DFT results

r2SCAN meta-GGA run on Au7Sb3 (space group Immm, No. 71) (remark: metallic, and in good metals electrons carry most of the heat) finished: ratio of bulk modulus to shear modulus = 5.25, vl = 3.09 km/s, shear-wave speed cs = 1.21 km/s, vm = 1.37 km/s, characteristic Debye temperature Θ = 146 K, κ_min = 0.39 W/m-K
r2SCAN meta-GGA run on Y4Ru3Rh (space group Pmmm, No. 47) (remark: metallic, and in good metals electrons carry most of the heat) finished: ratio of bulk modulus to shear modulus = 2.37, vl = 4.79 km/s, shear-wave speed cs = 2.49 km/s, vm = 2.79 km/s, characteristic Debye temperature Θ = 308 K, κ_min = 0.75 W/m-K
r2SCAN meta-GGA run on BaSrCu2Ge2 (space group P-3m1, No. 164) (remark: metallic, and in good metals electrons carry most of the heat) finished: ratio of bulk modulus to shear modulus = 2.22, vl = 3.95 km/s, shear-wave speed cs = 2.09 km/s, vm = 2.34 km/s, characteristic Debye temperature Θ = 240 K, κ_min = 0.53 W/m-K
r2SCAN meta-GGA run on Pd5Ag2Au2 (space group P-1, No. 2) (remark: metallic, and in good metals electrons carry most of the heat) finished: ratio of bulk modulus to shear modulus = 3.39, vl = 4.07 km/s, shear-wave speed cs = 1.87 km/s, vm = 2.11 km/s, characteristic Debye temperature Θ = 249 K, κ_min = 0.69 W/m-K